Simulation summary

compound; space group; system; method; remark; ⁷⁵As NQCC [MHz]
zincblende gallium arsenide; F-43m; vacant Ga site neighboring O incorporated on the As sublattice, charge -1, spin 1/2, about Cs symmetry, nucleus: As with 4 Ga at 2.45 to 2.47 Å, 4.16 Å from the atom with the most spin, mean of 2 alike, the higher in isotropic coupling's size of 2 such; PBEsol on HSE06 geometries; rough, as it's sensitive to the k-mesh; -6.26